Computed values

compound & functional & V/N [Å3/atom] \\
\hline
trirutile MgBi2O6 & DFT (PBE) & 13.7 \\